## diamond cubic Si, Mn_i, charge +1, spin 2, about C3v symmetry, nucleus: Si with 4 Si at 2.35 to 2.43 Å and 1 Mn at 2.78 Å, 2.78 Å from the atom with the most spin, mean of 3 alike
PBEsol on HSE06 geometries results
remark: the isotropic part lacks core polarization
isotropic hyperfine interaction with the ²⁹Si nucleus: -2.25 MHz
²⁹Si dipolar hyperfine coupling T (A∥ = a_iso + 2T): 0.16 MHz